First-principles data

potassium scandium silver sulfide (KSc2AgS4) (P2/m, No. 10) was studied in DFT (PBEsol), where its enthalpy of formation equals -1.48 eV/atom.
Within PET-MAD-S 1.6 (machine-learned potential), silver lead phosphide (Ag4PbP10) (R3m, No. 160) is found to have an enthalpy of formation of -0.08 eV/atom.
Ni3AgMg4 intermetallic (Cmmm, No. 65) was studied in DFT (PBE), where its enthalpy of formation equals -0.14 eV/atom.
PbGeSi14 (P-4m2, No. 115) was studied in DFT (r2SCAN), where its enthalpy of formation equals 0.09 eV/atom.
Within PET-MAD-S 1.6 (machine-learned potential), CdPd2 intermetallic (Fd-3m, No. 227) is found to have an enthalpy of formation of -0.23 eV/atom.
Within PET-OMat-S (machine-learned potential), ordered Ti0.5Zr0.5S2 (P-6m2, No. 187) (remark: doubtful: it includes the strain energy of another functional's geometry) is found to have an enthalpy of formation of -1.21 eV/atom.
Within rSCAN, Cs2GeCl3I3 (R3m) (remark: doubtful: it includes the strain energy of another functional's geometry) is found to have an enthalpy of formation of -1.31 eV/atom.
ordered Hf0.75Zr0.25O2 (Pmm2, No. 25) was studied in DFT (PBE), where its enthalpy of formation equals -3.49 eV/atom.
Within PBE+U, calcium cobalt vanadium oxide (Ca2CoV2O8) (Cmce, No. 64) is found to have an enthalpy of formation of -2.60 eV/atom.
CoAgAl2 (P4/mmm) was studied in DFT (PBEsol), where its enthalpy of formation equals -0.35 eV/atom.
scandium gallium aluminum nitride (Sc4Ga3AlN8) (Pm, No. 6) was studied in DFT (LDA) (remark: doubtful: it includes the strain energy of another functional's geometry), where its enthalpy of formation equals -1.48 eV/atom.
silver aluminum platinum oxide (AgAlPt3O8) (R3m, No. 160) was studied in DFT (PBEsol), where its enthalpy of formation equals -0.83 eV/atom.